| Crystal | Space group | System | Method | Result |
|---|---|---|---|---|
| RbYOTe | Pmm2 | -2.25% biaxial strain in the (001) plane | DFT (LDA) | calculated band gap E_g 0.00 eV |
| Hf3Zr2C5 | R-3m | +1.8% shear strain between [0001] and [1-100] | revPBE | density of states within about 0.2 eV of the Fermi energy 0.142 states/eV per atom |
| Hf2TiS3Se3 | Cm | - | rev-vdW-DF2 | V/N 22.4 Å³/atom |
| gray antimony (Sb) | - | +0.5% uniaxial strain parallel to [11-20] | MS2 | E_strained − E_unstrained 0.137 meV/atom; longitudinal stress in uniaxial tension (+) or compression (−) 0.276 GPa |
| HfSi3C4 | P3m1 | - | DFT-PBE | hole effective mass (harmonic mean over directions) 2.363 m0 |
| Sc2AlBi3 | P-6m2 | - | DFT (LDA) | density of states within about 0.2 eV of the Fermi energy 0.383 states/eV per atom |
| Pd2SeS3 | Pc | (001) plane strained biaxially by +1.6%, remaining dimensions unchanged | rev-vdW-DF2 | density of states within about 0.4 eV of the Fermi energy 0.176 states/eV per atom; E_strained − E_unstrained 3.741 meV/atom; direction-averaged in-plane stress σ_ip (positive for tension) 1.978 GPa |
| Mn2Cd3Ga7 | C2/m | - | DFT-PBE | V/N 19.2 Å³/atom |